Simulation summary

Within r²SCAN, an O atom (bonded to 3 In and 1 Ga; to 2 In and 1 Ga without the defect; 3.03 Å from the defect) at interstitial H (charge +1; as a hydroxyl; nearest metals Ga at 2.4 Å, In at 2.6 Å, In at 2.8 Å, In at 2.9 Å and Zn at 3.2 Å) in In-Ga-Zn oxide (amorphous, 10:1:1 metal atomic ratio) (remark: such values missed their lab check; a learned potential made the glass; includes a lasting rearrangement of the glass) is found to have a ¹⁷O C_Q of 2.02 MHz and a quadrupolar asymmetry of 0.69.